Computed values

crystal; space group; case; method; remark; substitutional energy [eV]
AuAg2Sn; P4/mmm; Cd substituting for Sn, 1 in 8; HSE06; doubtful: it includes the strain energy of another functional's geometry; -0.3
BaSn2Ge2; I4/mmm; Ca substituting for Ba, 1 in 5; HSE06; doubtful; 1.1
hexagonal ordered Rb0.5K0.5ScS2; P-6m2; Ca_Sc center, 1 of 8 replaced; r2SCAN; -; 2.2
Ga2Al4N3P3; P3m1; Sn substituting for P (next to 4 Ga), 1 in 12; optPBE-vdW; doubtful: it includes the strain energy of another functional's geometry; 2.5
trigonal AlIn2N3; P3m1; C_N center (site 2 of 6), 1 of 18 replaced; MACE-MPA-0 (machine-learned potential); -; 1.9
Cu3PSe4; Pmn21; Te substituting for P, 1 in 4; OFR2; doubtful: it includes the strain energy of another functional's geometry; 1.1
tetragonal InAu2Lu2; P4/mbm; Cu_Au center, 1 of 12 replaced; PET-OMAD-S (machine-learned potential); -; 0.9
monoclinic Sn3Ge4Si5; Pm; Pb_Si center (site 3 of 5), 1 of 10 replaced; r2SCAN; -; 0.7
monoclinic ordered In0.125Ga0.875Sb; Cm; As_Sb center (site 8 of 8), 1 of 24 replaced; r2SCAN; -; -0.2
monoclinic TiMnNa2S4; P2/m; Cu_Mn center, 1 of 4 replaced; SevenNet-0 (machine-learned potential); -; 1.1
orthorhombic Sc5Ge3; Fmmm; Mo_Sc center (14-fold site), 1 of 20 replaced; LDA; doubtful: it includes the strain energy of another functional's geometry; 0.8
Zr3Nb2Ge3; P63/mcm; Sn substituting for Ge, 1 in 12; PBEsol; -; 1.0
trigonal Sn5Ge7; P3; Ga_Sn center (next to 1 Ge and 3 Sn), 1 of 15 replaced; PBEsol; -; -0.1
A15 AlMo3; -; Li_Mo center, 1 of 24 replaced; HSE06; -; 2.3
orthorhombic InBi3S6; Cmc2_1; P_S center (site 1 of 4), 1 of 24 replaced; HSE06; doubtful: it includes the strain energy of another functional's geometry; 1.8
rock-salt NbC; Fm-3m; La substituting for Nb, 1 in 27; r2SCAN; doubtful; 3.7